wurtzite Al0.67Sc0.33N(0001) film sandwiched between two Mo(110) electrodes under short-circuit boundary conditions, 8 cation planes thick, ordered alloy with zigzag chains of the rarer cation, bcc Mo strained to fit the film, single domain, with Si in place of all the outermost cations at its top interface, polarized toward the top interface, planes counted from the interface that the polarization points away from | r2SCAN+rVV10 (remark: not checked against measurements) | cation–anion polar displacement along the film normal in cation plane 7 0.54 Å | cation–anion polar displacement along the film normal in cation plane 8 0.88 Å